detailed balance with unit sticking on rev-vdW-DF2 run on HF/Mo(111) (remark: this method missed its lab check on binding energies) finished: common logarithm of the desorption rate coefficient k_des in s⁻¹ at 200 °C = 9.0, common logarithm of the desorption rate coefficient k_des in s⁻¹ at 300 °C = 9.9, common logarithm of the desorption rate coefficient k_des in s⁻¹ at 400 °C = 10.5
detailed balance with unit sticking on r2SCAN+rVV10//rev-vdW-DF2 run on adsorbed MoO2Br on Si-terminated tetragonal MoSi2(112) (remark: the same calculation in rev-vdW-DF2 missed its lab check on binding energies; the surface itself rearranges) finished: common logarithm of the desorption rate coefficient k_des in s⁻¹ at 200 °C = -36.5, common logarithm of the desorption rate coefficient k_des in s⁻¹ at 300 °C = -26.9, common logarithm of the desorption rate coefficient k_des in s⁻¹ at 400 °C = -20.1
detailed balance with unit sticking on optB88-vdW//rev-vdW-DF2 run on HF on a NiSi(010) surface terminated by both Ni and Si atoms (indexed with b < a < c) (remark: the same calculation in rev-vdW-DF2 missed its lab check on binding energies) finished: common logarithm of the desorption rate coefficient k_des in s⁻¹ at 200 °C = 11.7, common logarithm of the desorption rate coefficient k_des in s⁻¹ at 300 °C = 12.0, common logarithm of the desorption rate coefficient k_des in s⁻¹ at 400 °C = 12.1
detailed balance with unit sticking on RPBE//rev-vdW-DF2 run on Ir(Me-amd)(CO)2 adsorbed on Si-terminated IrSi(011) (axes b < a < c), Me-amd: N,N'-dimethylacetamidinate (remark: the same calculation in rev-vdW-DF2 missed its lab check on binding energies) finished: common logarithm of the desorption rate coefficient k_des in s⁻¹ at 200 °C = 6.7, common logarithm of the desorption rate coefficient k_des in s⁻¹ at 300 °C = 9.2, common logarithm of the desorption rate coefficient k_des in s⁻¹ at 400 °C = 11.0
detailed balance with unit sticking on rev-vdW-DF2 run on SiF3N(CH3)2 adsorbed on the Si-terminated CoSi2(111) surface (remark: this method missed its lab check on binding energies) finished: common logarithm of the desorption rate coefficient k_des in s⁻¹ at 200 °C = 12.4, common logarithm of the desorption rate coefficient k_des in s⁻¹ at 300 °C = 13.2, common logarithm of the desorption rate coefficient k_des in s⁻¹ at 400 °C = 13.7
detailed balance with unit sticking on RPBE//rev-vdW-DF2 run on AlH3(N(CH3)3) adsorbed on Al-terminated Al3Ta(110) (remark: the same calculation in rev-vdW-DF2 missed its lab check on binding energies) finished: common logarithm of the desorption rate coefficient k_des in s⁻¹ at 200 °C = 10.2, common logarithm of the desorption rate coefficient k_des in s⁻¹ at 300 °C = 11.5, common logarithm of the desorption rate coefficient k_des in s⁻¹ at 400 °C = 12.4
detailed balance with unit sticking on optB88-vdW//rev-vdW-DF2 run on CH2CHCHCO/Rh(111) (remark: the same calculation in rev-vdW-DF2 missed its lab check on binding energies) finished: common logarithm of the desorption rate coefficient k_des in s⁻¹ at 200 °C = -10.6, common logarithm of the desorption rate coefficient k_des in s⁻¹ at 300 °C = -5.3, common logarithm of the desorption rate coefficient k_des in s⁻¹ at 400 °C = -1.7
detailed balance with unit sticking on r2SCAN+rVV10//rev-vdW-DF2 run on HI/TiSi(210) (Si termination, lattice parameters b < c < a) (remark: the same calculation in rev-vdW-DF2 missed its lab check on binding energies) finished: common logarithm of the desorption rate coefficient k_des in s⁻¹ at 200 °C = 8.1, common logarithm of the desorption rate coefficient k_des in s⁻¹ at 300 °C = 9.2, common logarithm of the desorption rate coefficient k_des in s⁻¹ at 400 °C = 10.0
detailed balance with unit sticking on r2SCAN+rVV10//rev-vdW-DF2 run on Ru(chd)(CO)3 adsorbed on Ru(0001), chd: 1,3-cyclohexadiene (remark: the same calculation in rev-vdW-DF2 missed its lab check on binding energies) finished: common logarithm of the desorption rate coefficient k_des in s⁻¹ at 200 °C = -26.0, common logarithm of the desorption rate coefficient k_des in s⁻¹ at 300 °C = -17.9, common logarithm of the desorption rate coefficient k_des in s⁻¹ at 400 °C = -12.2
detailed balance with unit sticking on optB88-vdW//rev-vdW-DF2 run on C2H2/Pt(111) (remark: the same calculation in rev-vdW-DF2 missed its lab check on binding energies) finished: common logarithm of the desorption rate coefficient k_des in s⁻¹ at 200 °C = -9.2, common logarithm of the desorption rate coefficient k_des in s⁻¹ at 300 °C = -4.6, common logarithm of the desorption rate coefficient k_des in s⁻¹ at 400 °C = -1.4
detailed balance with unit sticking on optB88-vdW//rev-vdW-DF2 run on WOCl4/W(110) (remark: the same calculation in rev-vdW-DF2 missed its lab check on binding energies; some starts fell apart, so it may be short-lived) finished: common logarithm of the desorption rate coefficient k_des in s⁻¹ at 200 °C = -30.9, common logarithm of the desorption rate coefficient k_des in s⁻¹ at 300 °C = -22.5, common logarithm of the desorption rate coefficient k_des in s⁻¹ at 400 °C = -16.5
detailed balance with unit sticking on rev-vdW-DF2 run on SiBr2Cl2/HfSi(210) (Si termination, lattice parameters b < c < a) (remark: this method missed its lab check on binding energies) finished: common logarithm of the desorption rate coefficient k_des in s⁻¹ at 200 °C = 8.6, common logarithm of the desorption rate coefficient k_des in s⁻¹ at 300 °C = 9.9, common logarithm of the desorption rate coefficient k_des in s⁻¹ at 400 °C = 10.8